Computed values

ZrTi3Te8, As substituting for Te (next to 3 Ti) in a sheet, 1 in 24
functional: r²SCAN+rVV10
calculated ε(lowest unoccupied) − ε(highest occupied): 0.000 eV

Hg3Se2Te (Pmm2, No. 25), neutral v_Se defect (site 2 of 3), 24 atoms per supercell, pure elements as reference
functional: SCAN+rVV10
remark: doubtful: it includes the strain energy of another functional's geometry
ΔEf: 1.20 eV

SrCo2Ga2 (P4/nmm)
functional: DFT-PBEsol
average volume per atom: 16.9 Å³ per atom

Sn3CuO4 (Amm2, No. 38)
functional: HSE12s
DOS within ~0.2 eV of EF: 0.168 states/eV per atom